Computed values

Task: estimate the r2SCAN result for Sc3Pt2 (R-3).
Answer: electrons per atom (filled shells, Sc 3d) 1.8, band centre from the Fermi level (filled shells, Sc 3d) -2.34 eV, electrons per atom (filled shells, Pt 5d) 9.0 and band centre from the Fermi level (filled shells, Pt 5d) -3.91 eV

Task: estimate the r2SCAN+rVV10 result for C7H10Al3FNO12P3 (P-1).
Answer: elastic constant (C44) 21.7 GPa, elastic constant (C55) 23.0 GPa, elastic constant (C66) 20.2 GPa, elastic constant (C14) 5.7 GPa, elastic constant (C15) -7.1 GPa and elastic constant (C16) 6.4 GPa

Task: estimate the r2SCAN result for CaIrIn3 (Pnma).
Answer: states at the Fermi level per eV per atom of its element (Ca 3d) 0.36, states at the Fermi level per eV per atom of its element (Ir 5d) 0.52, states at the Fermi level per eV per atom of its element (In 5s) 0.048 and states at the Fermi level per eV per atom of its element (In 5p) 0.42

Task: estimate the r2SCAN+rVV10 result for potassium lithium cerium sulfide (KLiCeS3) (P21/m).
Answer: gap slope with pressure 22.8 meV/GPa, theoretical gap slope with log volume -0.63 eV, theoretical least direct gap slope with log volume -0.62 eV and hydrostatic bulk modulus 27.6 GPa

Task: estimate the r2SCAN result for intermetallic Pd6Au5Al (Immm).
Answer: states at the Fermi level 0.27 per eV per atom

Q: What does r2SCAN give for La2Zn4GaSi3 (P-4m2)?
A: The formation energy is -0.50 eV per atom.

Task: estimate the r2SCAN result for thallium mercury cadmium fluoride (TlHg2CdF8) (Pmmm).
Answer: nearest neighbours (Cd–F) 2.35 Å, nearest neighbours (Hg–F) 2.40 Å and nearest neighbours (Tl–F) 2.40 Å

Q: What does r2SCAN+U give for CoNaAsCl6 (P312)?
A: The formation energy is -1.13 eV per atom.